Computed values

Within rev-vdW-DF2, MeOH adsorbed on bare NiSi(010), in the setting Pnma, whose b is the shortest axis (intact molecule, surface coverage 0.89 nm^-2) (remark: the thin slab distorts; the surface is metastable, as it has a lower form) is found to have a shortest interfacial O-Si bond, adsorbate O to substrate Si of 1.89 Å.
Within r2SCAN+rVV10, 2,2,6,6-tetramethyl-3,5-heptanedione (enol) adsorbed on dried amorphous SiO2, with strained, exposed Si and 1.4 free OH per nm² (intact molecule, surface coverage 0.34 nm^-2) (remark: one small patch, and a learned potential made the glass; the surface is metastable, as it has a lower form) is found to have a shortest interfacial O-Si bond, adsorbate O to substrate Si of 1.71 Å, a shortest H-bond donated by the adsorbate (O–H···O, H···acceptor distance) of 1.56 Å, a largest C-O bond length change upon adsorption of 0.042 Å, a largest change in carbon-carbon bond length on adsorption of -0.039 Å and a largest O-H bond length change upon adsorption of -0.011 Å.
SiIOC(CH3)(CHC(CH3)(O)) adsorbed on Si-terminated MnP-type RhSi(011) (axes b < a < c) was studied in rev-vdW-DF2, where its nearest-neighbour O_ads–Si_surf distance equals 1.69 Å, its nearest-neighbour C_ads–Si_surf distance equals 1.97 Å, its nearest-neighbour Si_ads–Rh_surf distance equals 2.29 Å, its nearest-neighbour I_ads–Rh_surf distance equals 2.98 Å, its max. C-C bond length (adsorbate) equals 1.52 Å and its longest C–O bond in the adsorbed species equals 1.46 Å.
Within rev-vdW-DF2, H2O surface species on a CoSi2(111) slab with silicon termination is found to have a nearest-neighbour O_ads–Si_surf distance of 2.11 Å and an adsorbate O–H bond length of 0.98 Å.
O2 on the Co/Si-terminated (100) surface of CoSi was studied in rev-vdW-DF2 (remark: some starts fell apart, so it may be short-lived), where its nearest-neighbour O_ads–Si_surf distance equals 1.71 Å, its nearest-neighbour O_ads–Co_surf distance equals 1.79 Å and its intramolecular O–O bond length of the adsorbed species equals 1.47 Å.